When rhombohedral CoGa3(BO3)4(01-18) [R-3] (on: cation) is calculated with r²SCAN, the adsorption energy of H2O on a metal or metalloid ion is -1.63 eV, the adsorption energy of NH3 on a metal or metalloid ion is -2.20 eV and the adsorption energy of H2O on a metal or metalloid ion less that of NH3 is 0.58 eV.
When the (001) surface of GaAl3O6 [P-1] is calculated with r²SCAN, the adsorption energy of H2O on a metal or metalloid ion is -0.76 eV, the adsorption energy of NH3 on a metal or metalloid ion is -1.00 eV and the adsorption energy of H2O on a metal or metalloid ion less that of NH3 is 0.24 eV.
We ran r²SCAN+U on monoclinic CaV4O8(010) [Cm] and found that its adsorption energy of H2O on a metal or metalloid ion is -1.39 eV, its adsorption energy of CO on a metal or metalloid ion is -0.73 eV and its adsorption energy of CO on a metal or metalloid ion less that of H2O is 0.66 eV.
When the (010) surface of Li2GaRhTi2O8 [P212121] (on: cation) is calculated with r²SCAN, the adsorption energy of H2O on a metal or metalloid ion is -1.15 eV, the adsorption energy of NH3 on a metal or metalloid ion is -1.63 eV and the adsorption energy of H2O on a metal or metalloid ion less that of NH3 is 0.47 eV.